Calculated properties

Sc6GeSe2S3 (C2/m)
functional: r2SCAN meta-GGA
remark: metallic, and in good metals electrons carry most of the heat
bulk over shear modulus: 1.58
longitudinal sound speed: 6.30 km/s
transverse sound speed: 3.69 km/s
mean sound speed: 4.09 km/s
Debye temperature: 455 K
minimum lattice thermal conductivity: 1.1 W/(m K)